Calculated properties

## dhcp FeH in P63/mmc, double counting: fixed, kelvin: 600
PBEsol+DMFT at 600 K with a fixed double counting, paramagnetic results
Eg (DMFT, paramagnetic): 0.0 eV
m*/m_DFT from DMFT: 3.2
γ_DMFT per f.u.: 21.4 mJ/(mol K²)
maximum persistent local magnetic moment along one axis in the paramagnetic state (DMFT): 1.5 μB
maximum DMFT instantaneous local moment √⟨m_z²⟩: 2.21 μB

## Nb3AsCl6 in P-6
r2SCAN+rVV10 results
formation energy per atom: -1.31 eV per atom

## CsMgBr3 in Pm-3m
r2SCAN meta-GGA results
pressure derivative of the average refractive index (dn/dP): 14.21 10⁻³ per GPa
maximum stress-optic coefficient: 3.94 per TPa
maximum acousto-optic figure of merit M2 for longitudinal waves: 4.70 10⁻¹⁵ s³/kg

## SnClF in Pnma
r2SCAN+rVV10 results
highest zone-centre vibrational wavenumber excluding the longitudinal-optical (LO) shift: 359 1/cm
phonon frequency ω of the strongest Raman-active mode with 120 < ω < 400 cm⁻¹: 224 1/cm
Raman efficiency of the most intense line between 120 and 400 cm⁻¹: 629.5 10⁻⁹ per cm and steradian
total Raman efficiency S_tot in the 120–400 cm⁻¹ window without LO lines: 1053.3 10⁻⁹ per cm and steradian
integrated intensity of the strongest Raman peak between 120 and 400 cm⁻¹ relative to the whole spectrum: 44 %

## elpasolite Rb2NaScF6
r2SCAN+rVV10 results
remark: without LO-TO splitting
top zone-centre optical mode: 525 1/cm

## ZrNbSi in Pnma
r2SCAN meta-GGA results
flat-surface absorptance averaged over the solar spectrum: 44 %
−ε′/ε″ (450 nm): 0.00
R(450 nm): 48 %
difference in %R between polarizations (λ = 450 nm): 4 points

## Pd2BiSb in P-6m2
r2SCAN meta-GGA results
formation energy per atom: -0.36 eV per atom

## Li2CdSb in F-43m
r2SCAN meta-GGA results
formation energy per atom: -0.27 eV per atom